First-principles data

monoclinic ZrO2 (space group #14), Si_Zr–Sr_Zr, charge -1, spin 1/2, about C1 symmetry, nucleus: Zr with 7 O at 2.08 to 2.27 Å, 2.27 Å from the atom with the most spin
functional: DD-PBE0 on HSE06 geometries
remark: this charge is never the stable one; the isotropic part is numerically unsure by about 3 MHz; the isotropic part lacks core polarization
isotropic ⁹¹Zr hyperfine coupling a: 10.0 MHz